Simulation summary

clean InAs(001)(2×4)-β2, neutral Al atom on In's site, lateral cell area of 2.96 nm² by r2SCAN+rVV10 -> mean length of the Al atom's bonds to the host (in the second atomic layer (a fourfold site)) 2.53 Å, mean length of the Al atom's bonds to the host (in the second atomic layer (a threefold site)) 2.44 Å, ⟨d(Al–host)⟩, layer 4 2.47 Å, mean distance from aluminum in the sixth atomic layer to its bonded host neighbours 2.47 Å
Ge(001)-2x1:H, neutral Al atom on Ge's site, lateral cell area of 1.28 nm² by r2SCAN+rVV10 -> ⟨d(Al–host)⟩ for the bonds of Al in the top atomic layer 2.53 Å, average bond distance ⟨r⟩ to the surrounding host atoms for Al in the second atomic plane 2.48 Å, mean nearest-neighbour Al–host distance in the third atomic layer, between dimer rows 2.48 Å, average length of the Al–host bonds in the third atomic layer, directly beneath a dimer row 2.45 Å, average length of the Al–host bonds in the fourth atomic layer, in the trough between dimer rows 2.47 Å, mean Al–host bond length in the fourth atomic layer (under a dimer row) 2.43 Å